DFT results

lone Ag ad-atom on Rh(110); transition-state theory on PBEsol (remark: the same calculation in r2SCAN+rVV10 missed its lab check on barriers); jump rate per path in the next-easiest direction after the easiest at 25 °C: 2.9e-06 s⁻¹; jump rate per path in the next-easiest direction after the easiest at 100 °C: 0.012 s⁻¹; jump rate per path in the next-easiest direction after the easiest at 250 °C: 160 s⁻¹; jump rate per path in the next-easiest direction after the easiest at 400 °C: 31000 s⁻¹
W/Cu(110) (single adatom, 1.5% biaxial compression); transition-state theory on PBEsol with r²SCAN+rVV10's prefactor (remark: not checked against measurements; the adatom is metastable, as it's lower once it enters or rearranges the surface; the adatom is partly embedded, or the surface buckles under it); jump rate per path in the next-easiest direction after the easiest at 25 °C: 5.6e-28 s⁻¹; jump rate per path in the next-easiest direction after the easiest at 100 °C: 6.2e-20 s⁻¹; jump rate per path in the next-easiest direction after the easiest at 250 °C: 9.2e-11 s⁻¹; jump rate per path in the next-easiest direction after the easiest at 400 °C: 1.1e-05 s⁻¹
individual Y atom on an uncovered RuAl(110) substrate; transition-state theory on r²SCAN+rVV10 with rev-vdW-DF2's prefactor (remark: this method missed its lab check on barriers; the program warned about an electronic state; the slab's magnetism may be an artefact); jump rate per path in the next-easiest direction after the easiest at 25 °C: 0.16 s⁻¹; jump rate per path in the next-easiest direction after the easiest at 100 °C: 68 s⁻¹; jump rate per path in the next-easiest direction after the easiest at 250 °C: 69000 s⁻¹; jump rate per path in the next-easiest direction after the easiest at 400 °C: 3.2e+06 s⁻¹
a single Ga adatom on Si(100)-(2×1), with one H on each dimer atom; transition-state theory on r²SCAN+rVV10 (remark: this method missed its lab check on barriers); jump rate per path in the next-easiest direction after the easiest at 25 °C: 4.4e+07 s⁻¹; jump rate per path in the next-easiest direction after the easiest at 100 °C: 3.6e+08 s⁻¹; jump rate per path in the next-easiest direction after the easiest at 250 °C: 3.9e+09 s⁻¹; jump rate per path in the next-easiest direction after the easiest at 400 °C: 1.5e+10 s⁻¹
individual Au atom on an uncovered GaAs(110) substrate; transition-state theory on HSE06//r²SCAN+rVV10 with r²SCAN+rVV10's prefactor (remark: the same calculation in r2SCAN+rVV10 missed its lab check on barriers); jump rate per path in the next-easiest direction after the easiest at 25 °C: 0.0032 s⁻¹; jump rate per path in the next-easiest direction after the easiest at 100 °C: 2.8 s⁻¹; jump rate per path in the next-easiest direction after the easiest at 250 °C: 6400 s⁻¹; jump rate per path in the next-easiest direction after the easiest at 400 °C: 460000 s⁻¹
a single Ga adatom on W(100); transition-state theory on PBEsol with r²SCAN+rVV10's prefactor (remark: the same calculation in r2SCAN+rVV10 missed its lab check on barriers); jump rate per path in the next-easiest direction after the easiest at 25 °C: 2.3e-14 s⁻¹; jump rate per path in the next-easiest direction after the easiest at 100 °C: 4.5e-09 s⁻¹; jump rate per path in the next-easiest direction after the easiest at 250 °C: 0.0049 s⁻¹; jump rate per path in the next-easiest direction after the easiest at 400 °C: 11 s⁻¹
individual Au atom on an uncovered InAs(110) substrate; transition-state theory on rev-vdW-DF2 with r²SCAN+rVV10's prefactor (remark: the same calculation in r2SCAN+rVV10 missed its lab check on barriers; the adatom is metastable, as it's lower once it enters or rearranges the surface; the saddle lies beneath the surface; the prefactor is assumed, and may be tenfold off); jump rate per path in the next-easiest direction after the easiest at 25 °C: 0.27 s⁻¹; jump rate per path in the next-easiest direction after the easiest at 100 °C: 93 s⁻¹; jump rate per path in the next-easiest direction after the easiest at 250 °C: 73000 s⁻¹; jump rate per path in the next-easiest direction after the easiest at 400 °C: 2.9e+06 s⁻¹
lone H ad-atom on Mo(211); transition-state theory on RPBE with r²SCAN+rVV10's prefactor (remark: the same calculation in r2SCAN+rVV10 missed its lab check on barriers); jump rate per path in the next-easiest direction after the easiest at 25 °C: 230000 s⁻¹; jump rate per path in the next-easiest direction after the easiest at 100 °C: 8.1e+06 s⁻¹; jump rate per path in the next-easiest direction after the easiest at 250 °C: 4.8e+08 s⁻¹; jump rate per path in the next-easiest direction after the easiest at 400 °C: 4.7e+09 s⁻¹